Calculated properties

crystal	symmetry	system	theory	remark	result
(010) Pd8AuIn2 surface	Immm	10.6 Å slab	BLYP	-	density of states within about 0.2 eV of the Fermi level 0.686 states/eV per atom
BaMgLaBiO5	Imm2	-	MACE-MPA-0 (machine-learned potential)	-	volume 15.7 Å³/atom
Sc4SbTeS3	Cm	-	r2SCAN	-	density of states within about 0.4 eV of the Fermi level 0.322 states/eV per atom; energy of mixing from Sc4SbTe4 and Sc4SbS4 in the C2/m structure 12.00 meV/atom
Mo2CoNi	I4/mmm	(100) surface, 5.5 Å film	SCAN+rVV10	doubtful: it includes the strain energy of another functional's geometry	surface energy 3.23 J/m2
La3CuAl3Si2	P-62m	-	PBEsol	-	density of states within about 0.4 eV of the Fermi level 0.478 states/eV per atom
(110) HfPdCu surface	I4mm	14.3 Å slab	HISS	doubtful: it includes the strain energy of another functional's geometry	surface energy 1.76 J/m2
Na2TlPO4	I-42m	-	HSE06	-	calculated smallest direct gap 4.745 eV
Co2Pt2PdNi	P4mm	-	optB88-vdW	doubtful: it includes the strain energy of another functional's geometry	energy of formation -0.01 eV/atom